Simulation summary

| compound | case | theory | remark | segregation energy relative to an interstitial site in bulk Ru (negative = favorable segregation) [eV] |
|---|---|---|---|---|
| B at the Σ7 (21-30)[0001] symmetric tilt grain boundary in hcp Ru | substituting for Ru 0.6 Å from the boundary plane, one solute atom per 0.61 nm² | r2SCAN | this method missed its lab check | -1.27 |